Simulation summary

When the point defect Te$_{\mathrm{As}}$ (site 3 of 3) in Al$_6$As$_5$Sb [P$\bar{4}$m2, No. 115] (substituted fraction x = 1/20) is calculated with r²SCAN+SOC, the calculated largest eigenvalue gap in the neighborhood of the Fermi level is 1.109 eV and the calculated E$_{LUMO}$ − E$_{HOMO}$ is 0.000 eV.
When the point defect Sb$_{\mathrm{Sc}}^{0}$ (5-fold site) in Sc$_3$ZrSb$_2$ [P$\bar{4}$m2, No. 115] (relative to the pure elements, supercell of 24 atoms) is calculated with r2SCAN, the formation energy is 2.58 eV.
We ran r²SCAN+SOC on the point defect In$_{\mathrm{Si}}$ in Nb$_4$SiC$_2$ [Cmcm, No. 63] (substituted fraction x = 1/6) and found that its electronic density of states near the Fermi level (within about 0.4 eV) is 0.391 states/eV per atom.
When a neutral Si vacancy (next to 3 Ni and 6 Ta) in TaNiSi [P-62m] (27-atom cell, from the pure elements) is calculated with r²SCAN+rVV10, the formation energy is 3.04 eV.
When InGa2Se3 [C2/m] is calculated with LDA, the calculated VBM–CBM gap is 1.01 eV.
When Al$_2$Cu [P2$_1$/m, No. 11] is calculated with r²SCAN+D4, the electronic density of states near the Fermi level (within about 0.2 eV) is 0.276 states/eV per atom.
We ran r2SCAN on the point defect V$_{\mathrm{Ge}}^{0}$ in Rh$_2$ZnGe [Fm$\bar{3}$m, No. 225] (32-atom supercell) and found that its electronic density of states near the Fermi level (within about 0.4 eV) is 0.238 states/eV per atom.
When a neutral C interstitial in Ta3MoC2 [P3m1] (24-atom cell) is calculated with v2-sregTM, the electronic density of states near the Fermi level (within about 0.4 eV) is 0.356 states/eV per atom.
We ran SevenNet-l3i5 (machine-learned potential) on the point defect V$_{\mathrm{C}}^{0}$ in Y$_8$C$_3$NS$_4$ [R$\bar{3}$m, No. 166] (relative to the pure elements, supercell of 32 atoms) and found that its formation energy is 1.32 eV.
When Pd$_8$Cu$_2$In(100) surface [C2/m, No. 12] (13.2 Å slab) is calculated with HSE06 (remark: doubtful), the electronic density of states near the Fermi level (within about 0.2 eV) is 0.444 states/eV per atom.
When the point defect V$_{\mathrm{N}}^{0}$ in MgLaNO [Pmc2$_1$, No. 26] (32-atom supercell) is calculated with HSE06, the average displacement of first-nearest-neighbor atoms away from the defect site is 0.142 Å and the largest host-atom relaxation distance is 0.206 Å.
We ran HSE06 on a film, in (100) orientation, of LaNiCuSi$_2$ (thickness: approx. 8 Å, indexing: ordered cell) and found that its calculated VBM–CBM gap is 0.00 eV.
When the point defect Pb$_{\mathrm{Si}}$ in C54 titanium disilicide [Fddd, No. 70] (substituted fraction x = 1/24) is calculated with r²SCAN+SOC, the electronic density of states near the Fermi level (within about 0.4 eV) is 0.357 states/eV per atom.
We ran PET-MAD-S 1.6+D3(BJ) (machine-learned potential) on the point defect V$_{\mathrm{S}}^{0}$ (site 2 of 3) in Mo$_2$S$_3$Se [Pmc2$_1$, No. 26] (relative to the pure elements, supercell of 24 atoms) and found that its formation energy is 3.09 eV.
When a neutral Al vacancy (next to 12 Al) in NiAl7 [Fm-3m] (64-atom cell) is calculated with BEEF-vdW (remark: doubtful), the electronic density of states near the Fermi level (within about 0.4 eV) is 0.459 states/eV per atom.
We ran PBEsol on ScBi$_3$S$_6$ [P2$_1$/m, No. 11] (remark: without LO-TO splitting) and found that its top zone-centre optical mode is 314 cm^-1.
We ran PBEsol on Cs$_4$CuAg$_3$O$_4$ [Fmm2, No. 42] (remark: doubtful) and found that its average electronic part of the relative permittivity is 4.084 and its static refractive index n(0) averaged over directions is 2.021.
When HfTa$_5$Mo$_4$(110) surface [P4/mmm, No. 123] (9.1 Å slab) is calculated with HSE06 (remark: doubtful: it includes the strain energy of another functional's geometry), the surface energy is 2.60 J/m^2.
When SrSbO$_2$Cl [P2$_1$/m, No. 11] is calculated with HSE06, the E$_{form}$ is -2.13 eV/atom.
We ran BEEF-vdW on a 2D sheet of Sb$_3$Se$_4$ [C2/m, No. 12] (thickness 1 layer) and found that its cleaving energy is 0.19 J/m^2.
When MgSc$_2$Au$_2$ [P4/mbm, No. 127] is calculated with PBEsol, the B$_0$ is 95 GPa.
We ran r²SCAN+SOC on the point defect V$_{\mathrm{Ir}}^{0}$ (site 2 of 2) in Nb$_5$Ir$_4$Zn [P4/mmm, No. 123] (40-atom supercell) and found that its electronic density of states near the Fermi level (within about 0.4 eV) is 0.802 states/eV per atom.
When the point defect V$_{\mathrm{In}}^{0}$ in Mg$_2$NbIn [P4/mmm, No. 123] (32-atom supercell) is calculated with vdW-DF2, the electronic density of states near the Fermi level (within about 0.4 eV) is 0.522 states/eV per atom.
When CoPd$_2$ [I4/mmm, No. 139] is calculated with HSE06, the net spin moment is 0.93 μB/atom.